First-principles data

Formula	Symmetry	Method	Volume-normalized absorption cross section of a small nanosphere in water (400–700 nm) [μm²/μm³]	Volume-normalized absorption cross section of a small nanosphere in water (700–1350 nm) [μm²/μm³]
ordered Y$_{3}$GeTe$_{0.5}$S$_{1.5}$	C2/m	DFT (r2SCAN)	17	11
In$_{8}$AuY$_{2}$	P4/mmm	DFT (r2SCAN)	12	3.6
Ir$_{5}$Sc$_{3}$Si$_{2}$	P4/mbm	DFT (r2SCAN)	15	2.1
Ga$_{9}$Zr$_{2}$Hf	P4/mmm	DFT (r2SCAN)	14	3.2
Ru$_{4}$FeV$_{3}$	R$\bar{3}$m	DFT (r2SCAN)	6.7	2.7
TbIrGe	Pnma	DFT (r2SCAN)	13	5.6
PbCd$_{2}$Th	P4/mmm	DFT (r2SCAN)	22	4.2
BiSn$_{5}$	P6/mmm	DFT (r2SCAN)	4.9	1.4
AgPd$_{2}$Sc	P4/mmm	DFT (r2SCAN)	10	2.8
Pd2PtSb4	C2/m	DFT (r2SCAN)	14	4.2
PtPd$_{6}$Sr$_{3}$B$_{2}$	R$\bar{3}$m	DFT (r2SCAN)	21	5.9
MgRhGe	Pnma	DFT (r2SCAN)	18	5.2